Computed values

At the HSE12s level, Pt2NiGa (P4/mmm, tetragonal) (shear strain of +6.75% between the [001] and [100] directions) shows a calculated band gap of 0.00 eV.
According to HSE06, ScGaAlN3 (P-3m1, trigonal) has a calculated band gap of 1.81 eV.
According to TASK, SiAsN (P213) has a calculated band gap of 1.76 eV.
According to HSE06, BeCdSeTe (Pmm2) has a calculated band gap of 1.84 eV.
At the HSE03 level, TiPtS2Se2 (Cm) shows a calculated band gap of 0.63 eV.
At the r²SCAN+SOC level, TaWTi2C4 (P3m1, trigonal) shows a calculated band gap of 0.00 eV.
According to vdW-DF-cx, ordered Ta0.5Nb1.5Au (Amm2, orthorhombic) has a calculated band gap of 0.00 eV.
At the r²SCAN+SOC level, CaZrSb (P4/nmm, tetragonal) shows a calculated band gap of 0.00 eV.